interstitially F-doped (113) twin boundary of C54-TiSi2, 1.4 solute atoms per nm², with a the shortest axis and c the longest by GGA-PBEsol (remark: not checked against measurements) → segregation energy from the same sort of site in bulk TiSi2 (negative if bound) at the most stable site -2.32 eV